Simulation summary

At the optB88-vdW level, a two-dimensional structure of monoclinic Bi1 S3 Sb1 in P2_1/m (3-layer) shows an electron affinity of 5.5 eV.

At the PBE+D3(BJ) level, a two-dimensional structure of rhombohedral Pb1 Se2 Zn1 in R3m (1L) shows an electron affinity of 4.6 eV.

At the DFT (LDA) level, the trigonal Hg1 Se1 Te1 Zn1(11-20) surface in P3m1 (thickness t = 8.5 Å) shows an electron affinity of 4.0 eV.

At the revTPSS level, the wurtzite magnesium selenide(11-20) surface in P6_3mc (thickness t = 10.6 Å) shows an electron affinity of 3.1 eV.

At the LAK level, the tetragonal As5 Ga2 In3(100) surface in I-4m2 (thickness t = 8.5 Å) shows an electron affinity of 3.9 eV.

At the DFT-r2SCAN level, the cubic magnesium oxide(110) surface in Fm-3m (thickness t = 6.0 Å) shows an electron affinity of 2.4 eV. Experimentally, MgO (Fm-3m) has an electron affinity of 1 eV.

At the HSEsol level, the rhombohedral Mg2 S5 Zn3(11-20) surface in R3m (thickness t = 7.7 Å) shows an electron affinity of 3.0 eV.

According to PW91, a two-dimensional structure of Mo1 S1 Te1 (remark: doubtful) has an electron affinity of 4.9 eV.

At the DFT-PBE level, the orthorhombic Ge1 O4 Sn1(010) surface in Cmmm (thickness t = 6.6 Å) shows an electron affinity of 6.4 eV.

At the revPBE level, the monoclinic Bi1 Sb3 Se2 Te4(010) surface in Cm (thickness t = 8.4 Å) shows an electron affinity of 4.0 eV.

According to DFT-r2SCAN, a two-dimensional structure of Al4 Ga2 S3 Se3 (remark: doubtful) has an electron affinity of 3.8 eV.

According to DFT-PBE, the rhombohedral Hg1 Te2 Zn1(11-20) surface in R3m (thickness t = 8.9 Å) has an electron affinity of 3.8 eV.